Simulation summary

r2SCAN+rVV10 gives monoclinic Mg1 S3 Si1 (space group P2_1/m, No. 11) a calculated Eg (direct) of 2.45 eV.
DFT-r2SCAN predicts that hexagonal Al5 Ca1 (space group P6/mmm, No. 191) has a density of states at the Fermi level of 0.36 per eV per atom.
r2SCAN+U predicts that triclinic Na3 Ni5 O10 (space group P-1, No. 2) has a VB1–VB2 splitting in the spin channel of the VBM of 0.07 eV.
DFT-r2SCAN gives cubic Pt2 Y1 (space group Fd-3m, No. 227) (remark: metallic, and in good metals electrons carry most of the heat) a bulk-to-shear modulus ratio of 2.22, a longitudinal sound velocity vL of 4.48 km s⁻¹, a shear sound velocity of 2.38 km s⁻¹, an average sound velocity of 2.66 km s⁻¹, a Debye temperature TD of 298 K and a κL,min of 0.73 W/m·K.
r2SCAN+rVV10 gives orthorhombic Ca1 Sr3 Te4 (space group Cmmm, No. 65) an electron mass parallel to the b-axis of 0.36 m0, an effective mass of electrons along the crystallographic a axis of 0.38 m0 and a c-axis electron effective mass of 0.38 m0.
DFT-HSE06 gives tetragonal O2 Pb1 (space group I4/m, No. 87) a calculated Eg (direct) of 1.53 eV, a calculated band-gap energy (incl. SOC) of 1.38 eV and a calculated minimum vertical band gap in the presence of SOC of 1.54 eV. When O2 Pb1 (β, P42/mnm) is measured, the optical gap is 1.7 eV.
r2SCAN+U predicts that BaCu4O4 (space group P4/nbm) has an abs(CQ) for O of 5.38 MHz and a highest O NQR frequency of 1.60 MHz.
DFT-r2SCAN gives orthorhombic Am2 S5 Sn1 (space group Pbam, No. 55) a ΔEf of -1.43 eV per atom.
DFT-r2SCAN predicts that Ta2Rh6B (space group Fm-3m) has an unscreened free-carrier plasma energy ħω_p of 3.27 eV, a lowest plasmon energy of 11.13 eV, an absorptance averaged over the solar spectrum in the opaque limit of 44 %, a T_lum (film thickness 10 nm) of 12 % and a mean imaginary part of the interband dielectric function from 800 to 2500 nm of 34.
DFT-r2SCAN gives orthorhombic Na1 O6 Ta1 Yb2 (space group Pmn2_1, No. 31) an electric field gradient (EFG) Vzz at sodium nuclei of -2.83 ×10²¹ V/m², an asymmetry parameter η of the Na EFG tensor of 0.44, an abs(CQ) for Na of 7.11 MHz, a highest Na NQR frequency of 3.67 MHz, an electric field gradient (EFG) Vzz at tantalum nuclei of -21.1 ×10²¹ V/m² and an asymmetry parameter η of the Ta EFG tensor of 0.23.
DFT-r2SCAN predicts that MnPd3Al4 (space group P4/mmm) has a density of states at the Fermi level of 0.34 per eV per atom.
r2SCAN+U gives trigonal Br6 Mn1 Na1 Np1 (space group P-31c, No. 163) a magnitude of ms(Mn) with SOC of 4.57 Bohr magnetons and a magnitude of ms(Np) with SOC of 3.64 Bohr magnetons.